First-principles data

We ran DFT-r2SCAN on the •Si≡Si3 defect near the HfSiO4/Si(001) interface (0.6 Å into the Si from interface 1, the upper (001) face of Si against HfSiO4, total charge 0, reaction: Si-H → bare Si + H on a nearby anion) (remark: one path at one site in one model; the same calculation in HSE06 missed its lab check) and found that its forward barrier is 1.90 eV.
We ran DFT-HSE06 on V_O near the SiO2/GaN interface on the polar faces of GaN (2.8 Å into the amorphous SiO2 from interface 2, the N face, (000-1), of GaN against SiO2, total charge 0, reaction: Si-Si + H2 → Si-H + H-Si) (remark: one path at one site in one model; not checked against measurements) and found that its forward barrier is 1.11 eV, its reverse barrier is 2.87 eV and its reaction energy (final less initial state) is -1.76 eV.
When near-interface regular Si–O bond, a-Al2O3 on a-SiO2 (0.4 Å into the amorphous Al2O3 from interface 1, total charge 0, reaction: Si-O + H2O → Si-OH + H-O) is calculated with HISS (remark: one path at one site in one model; the molecule starts bonded to another atom; not checked against measurements), the forward barrier is 2.69 eV and the reaction energy (final less initial state) is 0.74 eV.
We ran HISS on dangling bond on a silicon atom with two Si and one O nearest neighbors, in the vicinity of the HfO2/Si(001) interface (0.4 Å into the Si from interface 1, the upper (001) face of Si against HfO2, total charge 0, reaction: Si-H + HF → Si-F + H2) (remark: one path at one site in one model; not checked against measurements) and found that its forward barrier is 0.78 eV, its reverse barrier is 1.86 eV and its reaction energy (final less initial state) is -1.08 eV.
We ran RPBE on the •Ge≡Ge3 defect near the GeO2/Ge(111) interface (1.0 Å into the Ge from interface 1, total charge 0, reaction: Ge• + H2 → Ge-H + H) (remark: one path at one site in one model; the released atom ends up bonded, not free; may include a change elsewhere in the stack; the reactants have a lower arrangement; not checked against measurements) and found that its forward barrier is 0.89 eV and its reaction energy (final less initial state) is 0.16 eV.
When a trivalent silicon defect bonded to three oxygen atoms near the SiO2/Si(001) interface in model 2 (2.6 Å into the amorphous SiO2 from interface 1, total charge 0, reaction: Si-F + H2O → Si-OH + HF) is calculated with DFT-r2SCAN (remark: one path at one site in one model; not checked against measurements), the forward barrier is 1.54 eV, the reverse barrier is 0.82 eV and the reaction energy (final less initial state) is 0.73 eV.
We ran HISS on a Si DB backed by three C atoms near the 4H-SiC(11-20)/SiO2 interface (0.8 Å into the 4H-SiC from interface 1, total charge +1, reaction: Si-H + H on an anion → bare Si + H2) (remark: one path at one site in one model; the H2 is bound to the site; the same calculation in HSE06 missed its lab check) and found that its forward barrier is 1.03 eV, its reverse barrier is 0.14 eV and its reaction energy (final less initial state) is 0.89 eV.
We ran r²SCAN+rVV10 on a near-interface As dangling bond backed by Al, Ga and In (one each) in an Al2O3 on As-terminated In0.5Ga0.5As(001) stack (1.0 Å into the In0.5Ga0.5As from interface 2, the lower As-terminated (001) face of In0.5Ga0.5As against Al2O3, total charge 0, reaction: As• + H2S → As-SH + H) (remark: one path at one site in one model; the released atom ends up bonded, not free; an end point may not be fully relaxed; more than one step, with one saddle converged; the path dips below its start; HSE06 and r2SCAN have different tops; not checked against measurements) and found that its forward barrier is 0.50 eV.
When a regular Si–O bond near the interface of a HfO2/SiO2/Si0.75Ge0.25(001) stack (Si0.75Ge0.25 strained to Si) (1.7 Å into the amorphous SiO2 from interface 1, the upper (001) face of Si0.75Ge0.25 against SiO2, total charge 0, reaction: among the atoms of Si-O + H2, a step that breaks Hf-H and H-H and forms O-H and Si-H) is calculated with DFT-r2SCAN (remark: one path at one site in one model; a more direct path may be much lower; not checked against measurements), the forward barrier is 2.98 eV and the reverse barrier is 0.95 eV.
We ran DFT-r2SCAN on a near-interface Ge dangling bond with two Si and one Ge back-bonds at SiO2 on strain-relaxed Si0.25Ge0.75(001) (0.9 Å into the Si0.25Ge0.75 from interface 1, total charge 0, reaction: Ge• + H2O → Ge-OH + H) (remark: one path at one site in one model; the released atom ends up bonded, not free; not checked against measurements) and found that its forward barrier is 0.99 eV.
We ran DFT-HSE06 on an As dangling bond on an As–As pair whose other back-bonds go to two Ga, near the Al2O3/As-terminated GaAs(001) interface (1.2 Å into the GaAs from interface 1, the upper As-terminated (001) face of GaAs against Al2O3, total charge 0, reaction: As-H → bare As + H on a nearby anion) (remark: one path at one site in one model; not checked against measurements) and found that its forward barrier is 1.59 eV, its reverse barrier is 1.14 eV and its reaction energy (final less initial state) is 0.45 eV.
When an O vacancy near the interface of SiO2 on Si0.75Ge0.25(001) at the in-plane lattice constant of Si (0.9 Å into the Si0.75Ge0.25 from interface 1, total charge 0, reaction: among the atoms of Si-Si + NH3, a step that breaks N-H and forms Si-H) is calculated with RPBE (remark: one path at one site in one model; a more direct path may be much lower; not checked against measurements), the forward barrier is 0.68 eV and the reverse barrier is 0.75 eV.
When an O vacancy near the interface of a-SiO2 on ML MoS2 (4.5 Å into the amorphous SiO2 from interface 1, total charge 0, reaction: Si-Si + H2O → Si-OH + H-Si) is calculated with RPBE (remark: one path at one site in one model; may include a change elsewhere in the stack; the reactants have a lower arrangement; not checked against measurements), the forward barrier is 2.33 eV.
When a regular Al-O bond near the interface of SiO2 on the polar faces of Al0.25Ga0.75N (0.1 Å into the amorphous SiO2 from interface 1, the metal face, (0001), of Al0.25Ga0.75N against SiO2, total charge 0, reaction: Al-O + H2 → Al-H + H-O) is calculated with RPBE (remark: one path at one site in one model; the reactants have a lower arrangement; not checked against measurements), the forward barrier is 0.57 eV and the reaction energy (final less initial state) is 0.54 eV.
When the •Ge≡Ge3 defect near the Al2O3/Ge(001) interface (0.6 Å into the Ge from interface 2, the lower (001) face of Ge against Al2O3, total charge 0, reaction: among the atoms of Ge• + HCl, a step that breaks O-Al, Al-Cl, O-H and Al-Cl and forms Ge-Cl, Ge-H and Al-O) is calculated with DFT-r2SCAN (remark: one path at one site in one model; a more direct path may be much lower; more than one step, with one saddle converged; not checked against measurements), the forward barrier is 2.81 eV and the reverse barrier is 0.79 eV.
We ran DFT-r2SCAN on an O vacancy near the interface of HfO2 on GaN(0001) (3.0 Å into the amorphous HfO2 from interface 1, the Ga face, (0001), of GaN against HfO2, total charge +1, reaction: H in the O vacancy → the vacancy + H on a nearby anion) (remark: one path at one site in one model; not checked against measurements) and found that its forward barrier is 3.00 eV.
We ran DFT-HSE06 on a regular N site near the Si4O5N2/Si(001) interface (0.6 Å into the Si from interface 1, total charge +1, reaction: H in a bond of the channel → H on the interface's N) (remark: one path at one site in one model; not checked against measurements) and found that its forward barrier is 1.39 eV.
We ran LC-ωPBE on the near-interface indium dangling bond (backed by two arsenic atoms and one oxygen atom) in a stack of HfO2 on indium-terminated InAs(001) (0.3 Å into the InAs from interface 1, the upper cation-terminated (001) face of InAs against HfO2, total charge 0, reaction: In• + HCl → In-Cl + H) (remark: one path at one site in one model; the released atom ends up bonded, not free; an end point may not be fully relaxed; not checked against measurements) and found that its forward barrier is 0.14 eV.
We ran DFT-r2SCAN on a dangling bond on an N atom bonded to three Ga, near the Al2O3–GaN(0001) interface (1.0 Å into the GaN from interface 2, the N face, (000-1), of GaN against Al2O3, total charge 0, reaction: N-H + H′2 → N-H′ + HH′) (remark: one path at one site in one model; not checked against measurements) and found that its forward barrier is 3.11 eV, its reverse barrier is 3.11 eV and its reaction energy (final less initial state) is 0.00 eV.
We ran DFT-r2SCAN on a regular Hf–O bond near the interface of orthorhombic-phase Hf0.5Zr0.5O2(100) on amorphous Al2O3 (0.0 Å into the amorphous Al2O3 from interface 1, total charge 0, reaction: among the atoms of Hf-O + H2, a step that breaks Hf-O and H-H and forms Zr-H, Al-H and O-H) (remark: one path at one site in one model; a more direct path may be much lower; more than one step, with one saddle converged; not checked against measurements) and found that its forward barrier is 1.98 eV and its reverse barrier is 1.32 eV.
When a dangling-bond center on nitrogen bonded to two silicon atoms in the interfacial region of SiO2 on Si3N4 (6.6 Å into the amorphous Si3N4 from interface 2, total charge 0, reaction: N-H → bare N + H on a nearby anion) is calculated with DFT-r2SCAN (remark: one path at one site in one model; not checked against measurements), the forward barrier is 1.60 eV, the reverse barrier is 0.17 eV and the reaction energy (final less initial state) is 1.43 eV.
We ran HISS on oxygen vacancy near the Al2O3/Si(001) interface (0.5 Å into the amorphous Al2O3 from interface 2, the lower (001) face of Si against Al2O3, total charge +1, reaction: H in the O vacancy → the vacancy + H on a nearby anion) (remark: one path at one site in one model; not checked against measurements) and found that its forward barrier is 1.71 eV.
When an In dangling bond (backed by two P and one O) near the interface of Al2O3 on In-terminated InP(001) (0.4 Å into the InP from interface 2, the lower cation-terminated (001) face of InP against Al2O3, total charge 0, reaction: In-H + H′2 → In-H′ + HH′) is calculated with DFT-HSE06 (remark: one path at one site in one model; not checked against measurements), the forward barrier is 0.69 eV.
We ran r²SCAN+rVV10 on dangling bond on a germanium atom with two Ge and one O nearest neighbors, in the vicinity of the HfO2/Ge(001) interface (0.4 Å into the Ge from interface 2, the lower (001) face of Ge against HfO2, total charge 0, reaction: Ge• + H2O → Ge-OH + H) (remark: one path at one site in one model; the start was held apart, and is no minimum; the released atom ends up bonded, not free; may include a change elsewhere in the stack; more than one step, with one saddle converged; the path dips below its start; not checked against measurements) and found that its forward barrier is 0.78 eV.
When Si dangling bond (Ge, O, Si back bonds) near the interface in HfO2/SiO2/Si0.5Ge0.5(001) strained to match Si (0.4 Å into the Si0.5Ge0.5 from interface 4, the lower (001) face of Si0.5Ge0.5 against SiO2, total charge 0, reaction: among the atoms of Si• + HF, a step that breaks Hf-F and forms Si-F) is calculated with RPBE (remark: one path at one site in one model; a more direct path may be much lower; the reactants have a lower arrangement; not checked against measurements), the forward barrier is 1.35 eV.